[hybrid DFT (HSE06)] trigonal ZrNbCN (P3m1), Hf incorporated on the Zr sublattice (Hf_Zr) (site 3 of 3), Hf doping level: 16.7%: average DOS within approximately ±0.4 eV of the Fermi level = 0.191 states/eV per atom
[hybrid DFT (HSE06)] tetragonal Ta3Mo5(100) surface (I4mm), 4.5 Å thin film: average DOS within approximately ±0.2 eV of the Fermi level = 0.962 states/eV per atom
[DFT (r2SCAN)] trigonal HfV3Al2C2 (P3m1): average DOS within approximately ±0.4 eV of the Fermi level = 0.503 states/eV per atom
[hybrid DFT (HSE06)] trigonal NaLiBe2As2(11-20) surface (P-3m1), 3.8 Å thin film: E_surf = 0.56 J/m²